Computed values

CuHgInTe3 (Cm) by HSE06+D3 → total magnetic moment per atom 0.0 μB/atom